When tetragonal Rb<sub>4</sub>ThSe<sub>8</sub> (I-4) is calculated with r²SCAN+rVV10, the shear elastic modulus is 5 GPa and the tensile modulus is 13 GPa.